Q: What does TPSS give for GeGaSb3Te7 (P3m1)?
A: The density of states within about 0.4 eV of the Fermi level is 0.263 states/eV per atom.

Q: What does r2SCAN+SOC give for ordered Hf0.5Zr0.5Si (P21/c)?
A: The density of states within about 0.4 eV of the Fermi level is 0.257 states/eV per atom.

Task: estimate the DFT (PBEsol) result for Hf3AlC2 MAX phase (P63/mmc).
Answer: density of states within about 0.4 eV of the Fermi level 0.253 states/eV per atom

Q: What does DFT (PBEsol) give for In1 O3 V1 (Pnma)?
A: The density of states within about 0.4 eV of the Fermi level is 0.490 states/eV per atom, the spin polarisation near the Fermi level is 93.32 % and the largest spin moment on one atom is 1.421 μB.

Task: estimate the DFT (PBE) result for a two-dimensional (2D) nanosheet of copper(II) oxide.
Answer: density of states within about 0.4 eV of the Fermi level 0.476 states/eV per atom

Q: What does DFT (r2SCAN) give for In1 Sn1 (Fd-3m) (remark: doubtful: the k-mesh, or the interpolation on it, may be too coarse)?
A: The density of states within about 0.4 eV of the Fermi level is 0.437 states/eV per atom.

Q: What does r2SCAN+rVV10+SOC give for ordered W0.5Mo0.5Te2 (Pm)?
A: The density of states within about 0.4 eV of the Fermi level is 0.276 states/eV per atom.

Task: estimate the DFT (PBEsol) result for O8 Ru2 V1 W1 (Cmmm).
Answer: density of states within about 0.4 eV of the Fermi level 0.568 states/eV per atom

Task: estimate the DFT (PBEsol) result for ordered Ta0.5Nb0.5C (P-6).
Answer: density of states within about 0.4 eV of the Fermi level 0.528 states/eV per atom

Task: estimate the PBE+D3(BJ) result for SbB7P8 (Imm2).
Answer: density of states within about 0.4 eV of the Fermi level 0.222 states/eV per atom

Task: estimate the DFT (PBEsol) result for N2 Nb1 Zr1 (Fd-3m).
Answer: density of states within about 0.4 eV of the Fermi level 0.354 states/eV per atom

Q: What does DFT-LDA give for Mo2 Nb1 Se8 W1 (P-6m2)?
A: The density of states within about 0.4 eV of the Fermi level is 0.221 states/eV per atom.

Q: What does DFT (PBEsol) give for Fe9PtPdNi (Amm2) (-1.5% biaxial strain in the (100) plane)?
A: The density of states within about 0.4 eV of the Fermi level is 1.178 states/eV per atom, the spin polarisation near the Fermi level is -33.86 %, the largest spin moment on one atom is 2.583 μB and the mean in-plane stress, positive in tension is -1.803 GPa.

Task: estimate the DFT (PBEsol) result for trititanium pentoxide (C2/m) (-1% (100) biaxial strain) (remark: doubtful).
Answer: density of states within about 0.4 eV of the Fermi level 0.367 states/eV per atom

Task: estimate the DFT (PBE) result for Ge1 Ru2 Si1 Y2 (Pmn21) (under uniaxial strain of +1% in the [100] direction).
Answer: density of states within about 0.4 eV of the Fermi level 0.665 states/eV per atom, energy relative to the unstrained cell 0.468 meV/atom and uniaxial stress, positive in tension 0.894 GPa

Task: estimate the DFT (PBE) result for Fe1 Mn1 Pt1 (Fmm2).
Answer: density of states within about 0.4 eV of the Fermi level 1.159 states/eV per atom and largest spin moment on one atom 2.586 μB

Q: What does DFT (PBEsol) give for Ba3ZrOsO7 (I4mm) (on the lattice of Sr3ZrOsO7)?
A: The density of states within about 0.4 eV of the Fermi level is 0.268 states/eV per atom, the spin polarisation near the Fermi level is -0.21 % and the largest spin moment on one atom is 0.069 μB.

Q: What does DFT-LDA give for Fe1 Mn1 Ni6 (P4/mmm) (at 10 GPa)?
A: The density of states within about 0.4 eV of the Fermi level is 0.942 states/eV per atom, the spin polarisation near the Fermi level is -12.04 % and the largest spin moment on one atom is 2.813 μB.

Q: What does DFT (r2SCAN) give for Mo1 N2 Ti1 (P-6) (ε = +2% along [11-20], all other strain components zero) (remark: doubtful)?
A: The density of states within about 0.4 eV of the Fermi level is 0.217 states/eV per atom.

Q: What does DFT (PBE) give for TiV2W3N6 (Imm2) (+1.5% uniaxial strain along [001])?
A: The density of states within about 0.4 eV of the Fermi level is 0.378 states/eV per atom, the energy relative to the unstrained cell is 3.688 meV/atom and the uniaxial stress, positive in tension is 8.285 GPa.

Task: estimate the RPBE result for C3 Ge3 Nb1 Si5 (P3m1) (+3.6% (0001) biaxial strain).
Answer: density of states within about 0.4 eV of the Fermi level 0.269 states/eV per atom

Task: estimate the optB86b-vdW result for WZr3Te8 (P-6m2).
Answer: density of states within about 0.4 eV of the Fermi level 0.435 states/eV per atom

Task: estimate the DFT (r2SCAN) result for Mg1 Mn4 O8 (R-3m) (ferromagnetic order).
Answer: density of states within about 0.4 eV of the Fermi level 0.413 states/eV per atom, spin polarisation near the Fermi level -22.49 % and largest spin moment on one atom 3.729 μB

Task: estimate the DFT (PBE) result for In4 Ni1 (Ccce) (-1% (001) biaxial strain).
Answer: density of states within about 0.4 eV of the Fermi level 0.502 states/eV per atom